Simulation summary

Q: What does HSE give for tetragonal HgCdTe2(100) [zincblende (110)] covered by tetragonal InGaSb2(100) [zincblende (110)], coincidence cell 3 (remark: not checked against measurements)?
A: The valence band offset E_v(film) − E_v(substrate) is 0.56 eV and the conduction band offset E_c(film) − E_c(substrate) is 0.21 eV.

Task: estimate the r2SCAN+rVV10 with HSE06 band edges result for cubic SrTiO3(100) covered by trigonal La2O2Se(01-11).
Answer: valence band offset E_v(film) − E_v(substrate) 1.38 eV and conduction band offset E_c(film) − E_c(substrate) 1.30 eV

Q: What does r2SCAN+rVV10 with HSE06 band edges give for cubic InP(110) covered by B3 BeTe(110)?
A: The valence band offset E_v(film) − E_v(substrate) is 0.03 eV.

Task: estimate the r2SCAN+rVV10 with HSE06 band edges result for rhombohedral Ba3Nb2O8(0001) covered by palmierite-type Ba3V2O8(0001).
Answer: valence band offset E_v(film) − E_v(substrate) -0.01 eV and conduction band offset E_c(film) − E_c(substrate) -0.86 eV

Q: What does r2SCAN+rVV10 with HSE06 band edges give for I-42d ZnCN2(110) on Pm-3m SrTiO3(110)?
A: The valence band offset E_v(film) − E_v(substrate) is 1.07 eV and the conduction band offset E_c(film) − E_c(substrate) is 2.65 eV.

Q: What does r2SCAN+rVV10 with HSE06 band edges give for Fdd2 Ag2O3(010) on I41/a BaWO4(101)?
A: The valence band offset E_v(film) − E_v(substrate) is 1.34 eV and the conduction band offset E_c(film) − E_c(substrate) is -3.18 eV.

Task: estimate the r2SCAN+rVV10 with HSE06 band edges result for tetragonal Ba3SiO5(001) covered by triclinic HfZrO4(001) [baddeleyite (001)].
Answer: valence band offset E_v(film) − E_v(substrate) -1.86 eV and conduction band offset E_c(film) − E_c(substrate) -1.43 eV

Task: estimate the r2SCAN+rVV10 with HSE06 band edges result for low-BaSi2O5(100) covered by corundum-type Mg4Nb2O9(0001).
Answer: valence band offset E_v(film) − E_v(substrate) 0.82 eV and conduction band offset E_c(film) − E_c(substrate) -0.61 eV